First-principles data

PBEsol on r2SCAN+rVV10 geometries gives a Pca2_1 ZrO2 (100) slab in vacuum (6 cation layers) (polar axis c, 1×2 cell, bare, doped with 1 Ge for Zr per 51 Å² cell, dopants in the second cation layer) (remark: not checked against measurements; includes the doped film's leaving its phase) a solution energy (taking up rutile GeO2 and giving off monoclinic ZrO2) of -0.218 eV per Ge and a change on doping in the vacuum-level step (face near the dopants minus far face) of -0.04 eV.